First-principles data

compound; symmetry; case; functional; result
HfZrO₄; Cmmm; Co interstitial defect; hybrid DFT (HSE06); "d_min(Co–O), q = +4 1.80 Å; d_min(Co–O), q = +3 1.86 Å; d_min(Co–O), q = +2 1.92 Å; d_min(Co–O), q = +1 2.00 Å; d_min(Co–O), q = -1 1.90 Å"
YAG (Y₃Al₅O₁₂); Ia3̄d; substitutional Co on the Y site; DD-RSH-CAM; "d_min(Co–O), q = +2 1.94 Å; off-center displacement of Co (charge state +2) 0.72 Å; d_min(Co–O), q = +1 1.91 Å; off-center displacement of Co (charge state +1) 0.71 Å; d_min(Co–O), q = 0 2.02 Å; off-center displacement of Co (charge state 0) 0.53 Å"